## stannite-type HgCu<sub>2</sub>SiTe<sub>4</sub>, pair: Cu Hg
a learned potential, in random cells that it relaxed and DFT didn't results
chemical ordering energy from an ML potential on its own optimized structures, without DFT reoptimization: 24 meV per atom

## CaBi2Se4 (space group Pm), pair: Bi Ca
a learned potential, in random cells that it relaxed and DFT didn't results
chemical ordering energy from an ML potential on its own optimized structures, without DFT reoptimization: 21 meV per atom

## B19 MoRh (space group Pmma)
a learned potential, in random cells that it relaxed and DFT didn't results
chemical ordering energy from an ML potential on its own optimized structures, without DFT reoptimization: 122 meV per atom

## tetragonal Ga<sub>2</sub>GeS (space group I-42d, No. 122), pair: Ge S
a learned potential, in random cells that it relaxed and DFT didn't results
chemical ordering energy from an ML potential on its own optimized structures, without DFT reoptimization: 80 meV per atom

## Sc3PtCu2 (space group P-3m1), pair: Cu Pt
a learned potential, in random cells that it relaxed and DFT didn't results
chemical ordering energy from an ML potential on its own optimized structures, without DFT reoptimization: 8 meV per atom

## tetragonal AlGe<sub>2</sub>Bi (space group I-42d, No. 122), pair: Al Ge
a learned potential, in random cells that it relaxed and DFT didn't results
chemical ordering energy from an ML potential on its own optimized structures, without DFT reoptimization: 13 meV per atom

## orthorhombic HgCu<sub>2</sub>SiS<sub>4</sub> (space group Pmn2<sub>1</sub>, No. 31), pair: Cu Hg
a learned potential, in random cells that it relaxed and DFT didn't results
chemical ordering energy from an ML potential on its own optimized structures, without DFT reoptimization: 27 meV per atom